Computed values

baddeleyite-type HfO₂, pair made of lanthanum replacing hafnium and tin replacing hafnium, charge 0, spin 1/2, about C1 symmetry, nucleus: Hf with 7 O at 2.00 to 2.34 Å, 2.17 Å from the atom with the most spin / DD-PBE0 on HSE06 geometries / net spin on the atom (in its Voronoi cell) -0.014 electrons
zinc-blende SiC, gold replacing silicon, 3C polytype, charge +2, spin 1/2, about C3v symmetry, nucleus: Si with 4 C at 1.87 to 1.88 Å, 5.03 Å from the atom with the most spin, mean of 3 alike / PBEsol on HSE06 geometries / net spin on the atom (in its Voronoi cell) 0.014 electrons
Si, substitutional silver dopant, charge +1, spin 1, about Cs symmetry, nucleus: Si with 3 Si at 2.33 to 2.36 Å and 1 Ag at 2.47 Å, 4.12 Å from the atom with the most spin, mean of 2 alike / DFT-HSE06 (remark: the ground state is unsure) / net spin on the atom (in its Voronoi cell) 0.280 electrons / net s spin on the atom (in its PAW sphere) 0.011 electrons / net p spin on the atom (in its PAW sphere) 0.107 electrons / net d spin on the atom (in its PAW sphere) 0.003 electrons
monoclinic ZrO2 in P21/c, Al on Zr's site next to Cl on O's site, charge -1, spin 1/2, on the O site with 3 Zr at a mean 2.09 Å, about C1 symmetry, nucleus: Zr with 7 O at 2.07 to 2.27 Å, 3.19 Å from the atom with the most spin / DFT-HSE06 / net spin on the atom (in its Voronoi cell) 0.176 electrons / net s spin on the atom (in its PAW sphere) 0.013 electrons / net p spin on the atom (in its PAW sphere) 0.001 electrons / net d spin on the atom (in its PAW sphere) 0.122 electrons / net f spin on the atom (in its PAW sphere) 0.001 electrons
Ge, iron in an interstitial position, at the measured lattice, charge +1, spin 3/2, about C3v symmetry, nucleus: Ge with 4 Ge at 2.43 to 2.49 Å and 1 Fe at 2.57 Å, 2.57 Å from the atom with the most spin / DD-PBE0 on HSE06 geometries / net spin on the atom (in its Voronoi cell) 0.007 electrons
HfZrO₄ in Pc, pair made of silicon replacing hafnium and silicon replacing hafnium, polar orthorhombic phase, Hf and Zr in alternate (001) planes, charge -1, spin 1/2, about C1 symmetry, nucleus: Hf with 7 O at 2.04 to 2.33 Å, 3.53 Å from the atom with the most spin / DFT-HSE06 (remark: this charge is never the stable one) / net spin on the atom (in its Voronoi cell) 0.007 electrons / net d spin on the atom (in its PAW sphere) 0.007 electrons